Simulation summary

compound; symmetry; case; theory; result
L10-ordered MnGa; -; biaxial ε∥ = +0.5%, (001) plane; MACE-MPA-0 (machine-learned potential); "energy relative to the unstrained cell 0.264 meV/atom; mean in-plane stress, positive in tension 0.609 GPa"
Hg3SSeTe; P3m1; -0.8% biaxial strain in the (0001) plane; revPBE; "energy relative to the unstrained cell 0.924 meV/atom; mean in-plane stress, positive in tension -0.606 GPa"
LaAgOS; P3m1; shear strain of +2.25% between the [1-100] and [0001] directions; PW91; "energy relative to the unstrained cell 0.322 meV/atom; shear stress 0.206 GPa"
Al4P2AsSb; P-42m; -1.2% strain applied along the [110] axis; MACE-MPA-0 (machine-learned potential); "energy relative to the unstrained cell 1.088 meV/atom; uniaxial stress, positive in tension -1.249 GPa"